Y₄Cr₂TaSbO₁₄ in C2/m by a learned potential, Reuss's bound at 300 K, on a structure that the potential relaxed and DFT didn't -> Reuss bulk modulus at 300 K by a learned potential 192.1 GPa
Sr₆Mg₂₃Pb in Fm3̄m by a learned potential, Reuss's bound at 300 K, on a structure that the potential relaxed and DFT didn't -> Reuss bulk modulus at 300 K by a learned potential 27.4 GPa
BaLa2ZnO5 in I4/mcm by a learned potential, Reuss's bound at 300 K, on a structure that the potential relaxed and DFT didn't -> Reuss bulk modulus at 300 K by a learned potential 116.0 GPa
LaCo₁₃ in Fm3̄c by a learned potential, Reuss's bound at 300 K, on a structure that the potential relaxed and DFT didn't -> Reuss bulk modulus at 300 K by a learned potential 150.4 GPa
Ca4Ga6O13 in I-43m by a learned potential, Reuss's bound at 300 K, on a structure that the potential relaxed and DFT didn't -> Reuss bulk modulus at 300 K by a learned potential 96.1 GPa
NaBiNiO4 in Pmc21 by a learned potential, Reuss's bound at 300 K, on a structure that the potential relaxed and DFT didn't -> Reuss bulk modulus at 300 K by a learned potential 111.1 GPa
TaNbN2 in P-6m2 by a learned potential, Reuss's bound at 300 K, on a structure that the potential relaxed and DFT didn't -> Reuss bulk modulus at 300 K by a learned potential 342.4 GPa
Gd₃Co₈ in Im3̄m by a learned potential, Reuss's bound at 300 K, on a structure that the potential relaxed and DFT didn't -> Reuss bulk modulus at 300 K by a learned potential 108.1 GPa
Y₂CrSbO₇ in Imma by a learned potential, Reuss's bound at 300 K, on a structure that the potential relaxed and DFT didn't -> Reuss bulk modulus at 300 K by a learned potential 192.0 GPa
YWN₃ in C2/c by a learned potential, Reuss's bound at 300 K, on a structure that the potential relaxed and DFT didn't -> Reuss bulk modulus at 300 K by a learned potential 41.3 GPa
Zr6PdAs2 in P-62m by a learned potential, Reuss's bound at 300 K, on a structure that the potential relaxed and DFT didn't -> Reuss bulk modulus at 300 K by a learned potential 130.8 GPa
Ti3Co2Zn in Fd-3m by a learned potential, Reuss's bound at 300 K, on a structure that the potential relaxed and DFT didn't -> Reuss bulk modulus at 300 K by a learned potential 143.5 GPa
Cs₂SrVF₆ in Fm3̄m by a learned potential, Reuss's bound at 300 K, on a structure that the potential relaxed and DFT didn't -> Reuss bulk modulus at 300 K by a learned potential 56.6 GPa
Sc2ZrS5 in C2/m by a learned potential, Reuss's bound at 300 K, on a structure that the potential relaxed and DFT didn't -> Reuss bulk modulus at 300 K by a learned potential 45.5 GPa
CuZn₁₀Mn₁₃Te₂₄ in C222 by a learned potential, Reuss's bound at 300 K, on a structure that the potential relaxed and DFT didn't -> Reuss bulk modulus at 300 K by a learned potential 45.2 GPa
MgMnO2 in R-3m by a learned potential, Reuss's bound at 300 K, on a structure that the potential relaxed and DFT didn't -> Reuss bulk modulus at 300 K by a learned potential 156.8 GPa
Ti₂Ta₇Al₆ in Cmmm by a learned potential, Reuss's bound at 300 K, on a structure that the potential relaxed and DFT didn't -> Reuss bulk modulus at 300 K by a learned potential 151.2 GPa
Cu₄Hg₂Sn in Cmcm by a learned potential, Reuss's bound at 300 K, on a structure that the potential relaxed and DFT didn't -> Reuss bulk modulus at 300 K by a learned potential 88.7 GPa
Rb₆MgF₈ in Fm3̄m by a learned potential, Reuss's bound at 300 K, on a structure that the potential relaxed and DFT didn't -> Reuss bulk modulus at 300 K by a learned potential 30.1 GPa
silver aluminate in R3̄m by a learned potential, Reuss's bound at 300 K, on a structure that the potential relaxed and DFT didn't -> Reuss bulk modulus at 300 K by a learned potential 168.4 GPa
tantalum borate in I4₁/amd by a learned potential, Reuss's bound at 300 K, on a structure that the potential relaxed and DFT didn't -> Reuss bulk modulus at 300 K by a learned potential 294.1 GPa
Y2Cu3GaO6 in C2/m by a learned potential, Reuss's bound at 300 K, on a structure that the potential relaxed and DFT didn't -> Reuss bulk modulus at 300 K by a learned potential 131.3 GPa
BeGa2O4 in I-42d by a learned potential, Reuss's bound at 300 K, on a structure that the potential relaxed and DFT didn't -> Reuss bulk modulus at 300 K by a learned potential 150.1 GPa